First-principles data

We ran DFT-PBEsol on zinc blende Si$_{0.5}$Sn$_{0.5}$ and found that its energy relative to the P3m1 structure is 1.92 meV/atom.